DFT results

crystal & symmetry & system & functional & result \\
\hline
Cr2 Ga1 K1 O8 & C2/m & neutral K self-interstitial (K$_{i}$), 36-atom simulation cell & r2SCAN+rVV10 & total magnetic moment per cell 1 Bohr magnetons \\
O8 V2 Zn3 & Cmce & Ti dopant on a Zn site (Ti$_{Zn}$) (site 2 of 2), on 1 of 6 sublattice sites & DFT (PBEsol) & total magnetic moment per cell 2 Bohr magnetons; maximum spin magnetic moment on a single atom 0.468 Bohr magnetons \\